Au5Sc4Zr (P4/m), gap: HSE06, wavelength: 248, period: 100, width: 30, height: 150 by r2SCAN, with independent particles -> Re(ñ) of the film at 248 nm 2.40, imaginary refractive index k of the film at 248 nm 1.56
Be5Cu5Pd2 (P4/nmm), wavelength: 532, thickness: 10 by PBEsol, for the best-conducting or the mean polarisation (remark: above a zero of ε1 at 3.89 eV that is too damped to count) -> ħω_p of the lowest plasmon (most conductive polarisation or polarisation average) 15.53 eV
Na2Rb2Se (R-3m) by DFT-r2SCAN -> ω_log (r2SCAN) 6.4 meV, λ⟨ω²⟩ 17 meV²
AlGeO6SiTl (I4_1/a), temperature: 300 by DFT-r2SCAN -> maximum directional lattice thermal conductivity at 300 K from the Boltzmann transport equation with r2SCAN 1.04 W m⁻¹ K⁻¹, mean κ_lat at 300 K with no phonon–isotope scattering (r2SCAN phonon BTE) 0.99 W m⁻¹ K⁻¹, four-phonon (4ph) share of scattering among the phonons responsible for heat transport at 300 K from the Peierls–Boltzmann equation in r2SCAN 23.8 %, Λ at κ_cum/κL = 0.5 (r2SCAN phonon BTE, 300 K) 1.0 nm, lattice contribution to the thermal conductivity along a at 300 K (Boltzmann transport, r2SCAN functional) 0.96 W m⁻¹ K⁻¹, r2SCAN lattice thermal conductivity κL in the b direction at 300 K from the phonon Boltzmann equation 0.96 W m⁻¹ K⁻¹
ordered Hg2GaTe3I0.5Br0.5 (P1) by DD-r2SCANH with spin-orbit coupling -> offset of the lowest direct gap above the band gap computed with DD-r²SCANH 0.05 eV
AlGeLuO5 (Pbam), temperature: 300 by Boltzmann equation in r2SCAN -> average lattice thermal conductivity at 300 K from the Boltzmann transport equation with r2SCAN 7.98 W m⁻¹ K⁻¹, lowest directional κL at 300 K (r2SCAN) 6.80 W m⁻¹ K⁻¹, highest-to-lowest directional ratio of lattice thermal conductivity κl at 300 K obtained by solving the BTE with r2SCAN force constants 1.27, mean fractional phonon linewidth at T = 300 K from r²SCAN Boltzmann transport calculations 1.59 %, Wigner coherence term as a fraction of the total lattice thermal conductivity at 300 K (r2SCAN, Boltzmann transport) 7.70 %
MgS2Sb2Se2 (P6_3mc) by r2SCAN+rVV10 -> bulk modulus 41 GPa
Ir5Li3NiZn (Cm) by DFT-r2SCAN -> volume 13.2 Å^3/atom
Ba7HfO21Ti6 (R3) by DFT-r2SCAN -> theoretical density 6.33 g/cm³, E_hull (compound itself excluded from the hull) 4 meV/atom, crystal binding energy relative to isolated atoms 6.54 eV per atom
praseodymium nitride (R3m) by optB86b-vdW -> theoretical density 7.34 g/cm³, E_hull (compound itself excluded from the hull) -232 meV/atom; vs measured: PrN (Fm-3m): density 7.49 g/cm³ (X-ray density)
barium nickelate (Pnma) by DFT-HSE06 -> calculated VBM–CBM gap 3.39 eV
Hg2MoO4 (P2/c) by r2SCAN with independent particles and HSE06's gap, at long wavelengths -> zero-frequency birefringence at the independent-particle level 0.278, independent-particle refractive index in the long-wavelength limit 2.02
triiron silicide (Fm-3m) by DFT-r2SCAN -> bulk modulus 175 GPa
Al2CuRe(100) surface (P4/mmm) by DFT-r2SCAN -> surface energy σ 2.07 J/m^2
AlO2Pd (R-3m) by DFT-r2SCAN -> minimum plasma energy over polarizations 1.07 eV, ωp,mid/ωp,max (principal values) 1, planar-surface αs 58 %, luminous transmittance in daylight (200 nm film) 1 %, −Re(ε)/Im(ε) at a wavelength of 555 nm 0.00, reflectance R at λ = 555 nm 29 %
ordered PbZr0.75Ti0.25O3(100) surface (Pm) by DFT-r2SCAN -> surface energy σ 0.94 J/m^2
Cu3Sb4Sc3 (I-43d), temperature: 300, bands: hse06, carriers: holes, doping: 19 by perturbation theory (r2SCAN) -> high-frequency dielectric constant ε∞ used in the AMSET calculation 29.5
TaW (P4/nmm) by DFT-r2SCAN -> net magnetic moment μ 0.00 μ_B/atom
Fe2MnSi (Fm-3m) by DFT-r2SCAN -> bulk modulus 223 GPa
GeMoSi (I4mm) by DFT-r2SCAN -> net magnetic moment μ 0.00 μ_B/atom
CuFe2InSe4 (I-42m) by PBEsol+U, on the structure from r2SCAN+U -> electronic dielectric constant 9.65
In4MgN5(132) surface (I-4) by r2SCAN+rVV10 -> surface energy σ 1.66 J/m^2
Ac4RhH12 (Im-3m) by DFT-r2SCAN -> volume 13.2 Å^3/atom
Cu4Hf3Si2 (P-62m) by Meep, on r2SCAN -> dense-line contrast of the mask 95.3 %, mask-induced best-focus difference between two pitches 6.4 nm